Formula, Space group, System, Theory, Remark, Result
W5Si3, I4/mcm, 0.2 at.% excess Si, r²SCAN + transition-state theory with r²SCAN vibrations, this method missed its lab check on diffusion in compounds; leaves out a mechanism that could be faster; a lower path may exist, Arrhenius activation energy at 300 °C of the net-transport (not tracer) diffusivity of Si (along c) 2.82 eV; log10 of the net-transport (not tracer) diffusivity of Si in cm²/s at 100 °C (along c) -38.9; log10 of the net-transport (not tracer) diffusivity of Si in cm²/s at 300 °C (along c) -25.6; log10 of the net-transport (not tracer) diffusivity of Si in cm²/s at 400 °C (along c) -21.9; prefactor of the net-transport (not tracer) diffusivity of Si (along c) 0.2 cm²/s; activation volume of the net-transport (not tracer) diffusivity of Si (along c) 1.60 atomic volumes
Ti3Ni4, "R-3, #148", at the r2SCAN equilibrium geometry, LAK, -, mean Fermi velocity 2.13 ×10⁵ m/s